{"compound": "hexagonal Os2B3", "space_group": "P6_3/mmc, no. 194", "method": "mBEEF", "atomic volume [Å^3/atom]": 9}
{"compound": "Ag2CdSiTe4", "space_group": "I-42m", "method": "HSE06", "computed lowest direct bandgap [eV]": 1.073}